Calculated properties

Sr$_{2}$InAlTe$_{5}$ in Cmc2$_{1}$, no. 36
functional: r2SCAN+rVV10
CBM effective mass: 0.79 m₀

Sr2SnTe3 in Immm
functional: r2SCAN+rVV10
elastic tensor component C$_{11}$: 67.5 GPa
elastic tensor component C$_{12}$: 9.2 GPa
elastic tensor component C$_{13}$: 39.0 GPa
elastic tensor component C$_{22}$: 101 GPa
elastic tensor component C$_{23}$: 9.5 GPa
elastic tensor component C$_{33}$: 69.4 GPa

Hf$_{4}$NbN$_{4}$ in I4/m, no. 87
functional: r2SCAN
calculated band-gap energy: 0.00 eV

HfTiMn$_{2}$Ir$_{2}$Al$_{2}$ in P$\bar{4}$m2, no. 115
functional: r2SCAN
Curie–Weiss temperature: -760 K

Na2BaFeV2O8 in C2/m
functional: r2SCAN+U
hole eff. mass (a direction): 2.0 m₀
m$_{h}$* along b: 4.3 m₀
hole mass parallel to the c-axis: 7.8 m₀

Rb2PtBr3Cl in Amm2
functional: r2SCAN+rVV10 shifted to the HSE06 gap
direct absorption onset at α = 1 μm⁻¹: 4.52 eV
calculated E$_{onset}$ − E$_{g}$: 1.54 eV
direct absorption onset at α = 10 μm⁻¹: 4.72 eV
direct-transition absorption coefficient α(589 nm): 0.00 per μm
photovoltaic efficiency limit of a 0.5 μm film from direct optical transitions: 0.2 %

TaW in Cm, no. 8
functional: r2SCAN
intraband plasma frequency: 6.45 eV
rms electron group velocity at E$_{F}$: 6.31 ×10⁵ m/s
ρ$_{0}$ × λ: 8.14 ×10⁻¹⁶ Ω m²
minimum plasma energy ħω_p: 5.25 eV
ħω_p (max): 7.00 eV
ρλ product along the best axis: 6.86 ×10⁻¹⁶ Ω m²

RbAcVS4 in P21/m
functional: r2SCAN+rVV10
mean Bader atomic volume of rubidium: 28.3 Å^3
mean Bader atomic volume of actinium: 24.5 Å^3
mean Bader atomic volume of vanadium: 10.1 Å^3
mean Bader atomic volume of sulfur: 33.5 Å^3

Ta$_{2}$Nb$_{5}$Mo in I4/mmm, no. 139
functional: r2SCAN
interband part of Im ε(ω) at a photon energy of 0.5 eV: 75
interband part of Im ε(ω) at a photon energy of 0.75 eV: 24
interband part of Im ε(ω) at a photon energy of 1 eV: 13
interband part of Im ε(ω) at a photon energy of 1.25 eV: 12
interband part of Im ε(ω) at a photon energy of 1.5 eV: 15
interband part of Im ε(ω) at a photon energy of 2 eV: 20

Mg$_{2}$Ni$_{2}$Ge$_{3}$ in C2/m, no. 12
functional: r2SCAN
optical reflectivity R at 450 nm: 51 %
optical reflectivity R at 550 nm: 53 %
optical reflectivity R at 633 nm: 56 %
optical reflectivity R at 650 nm: 56 %

C$_{26}$H$_{22}$Bi$_{2}$Br$_{6}$S$_{4}$ in P$\bar{1}$, no. 2
functional: r2SCAN+rVV10
elastic tensor component C$_{11}$: 30.4 GPa
elastic tensor component C$_{12}$: 10.2 GPa
elastic tensor component C$_{13}$: 9.2 GPa
elastic tensor component C$_{22}$: 15.7 GPa
elastic tensor component C$_{23}$: 8.9 GPa
elastic tensor component C$_{33}$: 21.1 GPa

MnRh$_{5}$Zn$_{6}$ in Immm, no. 71
functional: r2SCAN
bulk modulus B: 175 GPa